| formula | case | functional | remark | Zn 1s binding energy shift in the initial-state approximation, relative to the Zn mean in the pristine film [eV] | change in the atom's initial-state Zn 1s binding energy on introducing the defect [eV] |
|---|---|---|---|---|---|
| a-InGaZnO4 model prepared by cooling at 3 K/ps | Zn atom (bonded to 4 O; 2.74 Å from the defect) at an O vacancy holding two H (charge 0; as two H on metals; the missing O was bonded to 3 Ga; nearest metals Ga at 1.6 Å, Ga at 2.1 Å, Ga at 2.8 Å, Ga at 2.9 Å and Zn at 3.3 Å) | r2SCAN | not checked against measurements; a learned potential made the glass; includes a lasting rearrangement of the glass; with the core hole its sign may differ | -0.20 | -0.02 |